compound; space group; system; method; remark; result
P2 Pb1 Si1; P3m1; under biaxial strain of -3% in the (0001) plane; DFT (LDA); -; "N(E) within ~0.2 eV of EF 0.170 states/eV per atom; average Fermi velocity 3.063 10⁵ m/s"
ScCuZnAl intermetallic; F-43m; -; r²SCAN+rVV10; -; formation energy from the elements -0.4 eV per atom
potassium hexafluorotantalate (KTaF6); P4_2/mcm; -; DFT-r2SCAN; -; "elastic stiffness constant C33 29.22 GPa; elastic stiffness constant C44 1.40 GPa; Poisson's ratio (Voigt–Reuss–Hill average) 0.417"
dinickel nitride (Ni2N); Pbcn; -; DFT-PBEsol; -; Debye temperature ΘD from the average sound velocity 344.4 K
GaAl3P3As; Pm; -; AM05; -; computed Eg (direct) 1.420 eV
HfTiW2Si4 (hafnium titanium tungsten silicide); Pmmm; -; optB88-vdW; doubtful: it includes the strain energy of another functional's geometry; formation energy from the elements -0.1 eV per atom
C14H24CoN2O15P4; C2/c; -; r²SCAN+rVV10; -; "mass density 1.908 g/cm³; mean NN distance 1.172 Å; angle between the a and c axes of the conventional cell 90.72 °"
CTe2; Pbcn; +0.8% biaxial strain in the (001) plane; rVV10; -; "E_strain 0.232 meV atom⁻¹; average in-plane stress (σxx + σyy)/2 (tensile > 0) 0.137 GPa"
C3 N2 Ti6; C2/m; under biaxial strain of -1% in the (010) plane; DFT-PBEsol; -; "N(E) within ~0.4 eV of EF 0.346 states/eV per atom; E_strain 3.504 meV atom⁻¹; average in-plane stress (σxx + σyy)/2 (tensile > 0) -5.280 GPa"
Ge7 S3 Se1 Te3; R3m; -; DFT-PBEsol; -; formation energy from the elements -0.2 eV per atom
AlCu7 intermetallic; P-6m2; -; DFT-PBEsol; -; N(E) within ~0.2 eV of EF 0.258 states/eV per atom
Hf1 Pd2 Se3 Te3; P3m1; in the unit cell of PtPd2Te3Se3; DFT-PBEsol; -; N(E) within ~0.2 eV of EF 0.440 states/eV per atom
C2H7N3S2; P-1; -; r²SCAN+rVV10; -; me* 1.59 m0
In2Si2O7; P21/m; -; r²SCAN+D4; -; me* 0.35 m0
HfTiRhCu3 intermetallic; P4mm; in the unit cell of HfTiRhAu3; DFT-PBEsol; -; magnetization M 0.1 μB per atom
Cr3Ge (chromium germanide); P6_3/mmc; -; DFT-HSE06; -; N(E) within ~0.2 eV of EF 0.458 states/eV per atom